Calculated properties

According to r2SCAN, Sc8Ag2In intermetallic (space group C2/m) has a log moment slope with log volume of 0.91 and a hydrostatic bulk modulus of 64.1 GPa.
At the r2SCAN level, Yb2Ru3Ga10 (space group P4/mbm) shows a log moment slope with log volume of -0.84 and a hydrostatic bulk modulus of 120 GPa.
At the r2SCAN level, ordered Fe3Sn0.5Si0.5 (space group P4/mmm) shows a log moment slope with log volume of 0.75 and a hydrostatic bulk modulus of 157 GPa.
At the r2SCAN level, La12MgCo6 intermetallic (space group Im-3) shows a log moment slope with log volume of 3.45 and a hydrostatic bulk modulus of 33.6 GPa.
At the r2SCAN level, GdMn12 intermetallic (space group Imm2) shows a log moment slope with log volume of 0.62 and a hydrostatic bulk modulus of 65.5 GPa.
According to r2SCAN, VFeCo2 intermetallic (space group P4/mmm) has a log moment slope with log volume of 1.58 and a hydrostatic bulk modulus of 192 GPa.
According to r2SCAN, Mo6Fe11C5 (space group C2/m) has a log moment slope with log volume of 1.03 and a hydrostatic bulk modulus of 211 GPa.
At the r2SCAN level, RuO2 (space group P21/c) shows a log moment slope with log volume of 3.13 and a hydrostatic bulk modulus of 251 GPa. Measurements on RuO2 (phase not stated) find a bulk modulus of 270 GPa (isothermal).
According to r2SCAN+rVV10, La4RuN (lanthanum ruthenium nitride) (space group C2/m) has a log moment slope with log volume of -7.80 and a hydrostatic bulk modulus of 31.8 GPa.
According to r2SCAN, Hf2Co4Ga3 intermetallic (space group C2/m) has a log moment slope with log volume of 1.59 and a hydrostatic bulk modulus of 148 GPa.
According to r2SCAN, Y7Rh3 intermetallic (space group P6_3mc) has a log moment slope with log volume of 2.41 and a hydrostatic bulk modulus of 60.9 GPa.
According to r2SCAN, V2CrMn (space group P4/mmm) has a log moment slope with log volume of 3.51 and a hydrostatic bulk modulus of 104 GPa.